HfSnO4 in Cmmm, temperature: 300, grain: 20, mass of: Sn, mass: 178.5 | Boltzmann equation in the hybrid HSE06, with Sn's mass set to 178.5 | orientationally averaged κph at T = 300 K from the BTE with HSE06 force constants and an artificial mass for one element: 34.85 W m⁻¹ K⁻¹ | lattice thermal conductivity along the most conductive direction at 300 K from the Boltzmann transport equation (HSE06, atomic mass of one element changed): 48.15 W m⁻¹ K⁻¹ | HSE06 Boltzmann-transport lattice thermal conductivity κl along the poorest-conducting direction at 300 K after mass substitution on one element: 27.86 W m⁻¹ K⁻¹ | lattice thermal conductivity anisotropy ratio κ_max/κ_min at 300 K (BTE, HSE06, one element's mass changed): 1.73 | HSE06-BTE mean phonon thermal conductivity κph at 300 K with no isotope disorder and the mass of one element substituted: 35.95 W m⁻¹ K⁻¹ | average phonon linewidth-to-frequency ratio at 300 K from the HSE06 Boltzmann transport equation with the mass of one element altered: 1.03 %
ordered ZnSe0.25S0.75 in P-43m, temperature: 300, mass of: Se, mass: 32.1 | Boltzmann equation in the hybrid HSE06, with Se's mass set to 32.1 | orientationally averaged κph at T = 300 K from the BTE with HSE06 force constants and an artificial mass for one element: 30.17 W m⁻¹ K⁻¹ | lattice thermal conductivity along the most conductive direction at 300 K from the Boltzmann transport equation (HSE06, atomic mass of one element changed): 30.17 W m⁻¹ K⁻¹ | HSE06 Boltzmann-transport lattice thermal conductivity κl along the poorest-conducting direction at 300 K after mass substitution on one element: 30.17 W m⁻¹ K⁻¹ | lattice thermal conductivity anisotropy ratio κ_max/κ_min at 300 K (BTE, HSE06, one element's mass changed): 1.00 | HSE06-BTE mean phonon thermal conductivity κph at 300 K with no isotope disorder and the mass of one element substituted: 32.55 W m⁻¹ K⁻¹ | average phonon linewidth-to-frequency ratio at 300 K from the HSE06 Boltzmann transport equation with the mass of one element altered: 1.95 %